TiB (Pnma) was studied in r²SCAN (remark: not checked against measurements), where its S$_{F}$,open/S$_{F}$,total equals 96 % and its contribution of closed hole sheets to the total Fermi surface area equals 4 %.
InCu$_{4}$Ca (F$\bar{4}$3m) was studied in r²SCAN (remark: not checked against measurements), where its S$_{F}$,open/S$_{F}$,total equals 100 %.